| Formula | System | Theory | Remark | Electronic contribution to the reaction energy [eV] | ΔG at 200 °C with each gas at 1 bar [eV] | ΔG at 300 °C with each gas at 1 bar [eV] | ΔG at 400 °C with each gas at 1 bar [eV] |
|---|---|---|---|---|---|---|---|
| WBr₅ + 5/2 BH₃ → W + 5/2 BHBr₂ + 5/2 H₂ (solid W, all other species gaseous) | - | optB88-vdW//rev-vdW-DF2 | this method missed its lab check, putting depositions too far uphill | -2.60 | -3.55 | -3.71 | -3.88 |
| reaction MoCp2Cl2(g) + 2 chd(g) → Mo(s) + 2 C6H6(g) + 2 CpH(g) + 2 HCl(g) | chd: 1,3-cyclohexadiene | rev-vdW-DF2 | this method missed its lab check, putting depositions too far uphill | 0.83 | -1.62 | -2.06 | -2.50 |
| reaction 5 TiCpCl3(g) + 7 SiH3CH3(g) → Ti5Si3(s) + 5 CpH(g) + 7/2 C2H4(g) + 4 SiH3Cl(g) + 11 HCl(g) | - | RPBE//rev-vdW-DF2 | this method missed its lab check, putting depositions too far uphill | 19.48 | 11.62 | 10.13 | 8.65 |
| reaction Pt(CH3)2(cod)(g) + 1/2 CH3OH(g) → Pt(s) + 5 C2H2(g) + 1/2 CO(g) + 5 H2(g) | cod: 1,5-cyclooctadiene | RPBE//rev-vdW-DF2 | this method missed its lab check, putting depositions too far uphill | 12.15 | 4.32 | 2.99 | 1.65 |